## hydroxylated monoclinic HfO₂(1̄11) surface (2.3 terminal OH/nm², 2.3 bridging OH/nm²), surface O atom (bonded to 3 Hf, and to Zr of the adsorbate; 1.4 Å below the adsorbate-free surface's top heavy atom) beside the adsorbed product of the step O-H* + O-Zr(NMe2)3* → (O)2Zr(NMe2)2* + HNMe2 (earlier: Zr(NMe2)4 binds at O-H and loses NMe2 as HNMe2), surface coverage 0.76 nm⁻²
r²SCAN ΔSCF on r²SCAN+rVV10 geometries results
remark: its lab check passed, but had no case like this; the product may have lower forms
core-level O 1s binding energy (from the vacuum level of the adsorbate-free surface, calibrated to one measured line): 534.80 eV
core-level O 1s binding-energy shift (relative to the substrate's own line): -0.41 eV
initial-state part of the O 1s shift (relative to the substrate's own line): -0.34 eV
final-state (screening) part of the O 1s shift (relative to the substrate's own line): -0.07 eV